Calculated properties

Within DFT (PBEsol), the (100) surface of CdSn2O3 (C2/m) (13.7 Å film) is found to have an electron affinity of 3.02 eV.
Within optB88-vdW, the (11-20) surface of SrZrBi2 (R-3m) (8.6 Å film) is found to have an electron affinity of 3.85 eV.
A 2D slab of SnMoO5 (P2_1/m) (2L) was studied in rev-vdW-DF2, where its electron affinity equals 6.11 eV.
a (010)-oriented Sn2Ge3Se2Te3 surface (Cm) (4.2 Å slab) was studied in DFT (PBE), where its electron affinity equals 3.85 eV.
The I_Se defect (site 3 of 3) in a sheet of W2MoS3Se3 (11.1% I doping) was studied in PBE0@PBE (remark: doubtful), where its electron affinity equals 3.05 eV.
Within RPBE, the (10-10) surface of Ga3PAs2 (P63mc) (6.8 Å film) is found to have an electron affinity of 3.53 eV.
A (11-20)-oriented film of K2PtC2 (slab thickness of about 10 Å, indexed in the ordered cell, K atoms nearest the surface replaced with Cs) was studied in DFT (PBEsol), where its electron affinity equals 1.10 eV.
A 2D slab of ordered PbSe0.125S0.875 was studied in revTPSS, where its electron affinity equals 2.74 eV.
a (110)-oriented zinc-blende SnC surface (slab thickness 7.1 Å, H-passivated) was studied in DFT (PBEsol), where its electron affinity equals 2.47 eV.
Within HSE06 hybrid DFT, a (110)-oriented film of AgCl (approximately 10 Å thick) is found to have an electron affinity of 4.01 eV.
Within rev-vdW-DF2, a (11-20)-oriented ordered Cd0.4Zn0.6S surface (R3m) (6.0 Å slab) is found to have an electron affinity of 4.20 eV.
Within DFT (PBEsol), the (11-20) surface of In2PSb (R3m) (8.9 Å film) is found to have an electron affinity of 4.07 eV.
Within DFT-LDA, a 2D slab of WSSe (P-3m1) (2L) is found to have an electron affinity of 3.68 eV.
The (11-20) surface of CdHgZn2S4 (P3m1) (3.9 Å film) was studied in DFT (PBEsol), where its electron affinity equals 3.74 eV.
Within DFT (PBE), a (010)-oriented InGaS3 surface (Cm) (5.7 Å slab) is found to have an electron affinity of 4.69 eV.
a (001)-oriented LiBeAs surface (P4/nmm) (6.1 Å slab) was studied in vdW-DF-C09, where its electron affinity equals 1.74 eV.
Within revPBE+D3(BJ), a (110)-oriented ordered Mg0.8Zn0.2O surface (I4/mmm) (8.5 Å slab) is found to have an electron affinity of 1.63 eV.
Within PBE+D3(BJ), the (11-20) surface of Cd2ZnTe3 (P3m1) (6.7 Å film) is found to have an electron affinity of 3.57 eV.
Within HSE06 hybrid DFT, a sheet of Sn2GeSe6 (C2/m) (2 layers) is found to have an electron affinity of 5.42 eV.
A 2D slab of berndtite (SnS2) (P-3m1) (2L) was studied in HSE06@PBE, where its electron affinity equals 4.93 eV. In experiments on SnS2 (P-3m1), the electron affinity is 4.2 eV.
A 2D slab of Pt3Se4S2 was studied in HSE06 hybrid DFT, where its electron affinity equals 4.30 eV.
Within PBEsol+U, a (100)-oriented TiSiO4 surface (Cmmm) (12.6 Å slab) is found to have an electron affinity of 5.90 eV.
Within DFT (PBE), a (001)-oriented scheelite LaNbO4 surface (14.7 Å slab) is found to have an electron affinity of 2.96 eV.
A 2D slab of ZrSSe (R3m) (3L) was studied in r2SCAN meta-GGA (remark: doubtful), where its electron affinity equals 6.07 eV.
Within DFT (PBEsol), the (11-20) surface of Ge2SiC (P3m1) (8.7 Å film) is found to have an electron affinity of 4.47 eV.
Within HSE06 hybrid DFT, a (100)-oriented ordered AlP0.5As0.5 surface (P-4m2) (9.9 Å slab) is found to have an electron affinity of 4.43 eV.
A sheet of SnGeSeTe (Pm) (2 layers) was studied in DFT (PBE) (remark: doubtful), where its electron affinity equals 3.46 eV.
A 2D slab of GeSb2Se4 (R3m) (1 layer thick) was studied in HSEsol (remark: doubtful), where its electron affinity equals 4.79 eV.
Within DFT (PBE), a (100)-oriented In2GaAl2Sb5 surface (Imm2) (9.1 Å slab) is found to have an electron affinity of 3.86 eV.
Within DFT (PBEsol), a (10-10)-oriented SrMg2FeH8 surface (P-3m1) (11.7 Å slab) (remark: doubtful) is found to have an electron affinity of 2.35 eV.
Within rev-vdW-DF2, a 2D slab of Hf2TiS6 (C2/m) (2L) is found to have an electron affinity of 5.79 eV.
A 2D slab of Janus SnSSe (1 layer thick) was studied in r2SCAN+D3(BJ) (remark: doubtful), where its electron affinity equals 5.08 eV.